Calculated properties

With HSE12, we obtain for HfTaSi2 (space group P4/mmm) a density of electronic states g(E) within roughly 0.2 eV on either side of the Fermi level of 0.478 states/eV per atom and a mean magnitude of the group velocity on the Fermi surface of 5.940 10⁵ m/s. Calculations on LaNiO3 (space group Imma) (+1.5% shear, axes [010] and [001]) with DFT (PBEsol) yield a density of electronic states g(E) within roughly 0.2 eV on either side of the Fermi level of 0.367 states/eV per atom, a strain energy of 0.595 meV/atom and a τ of 1.161 GPa.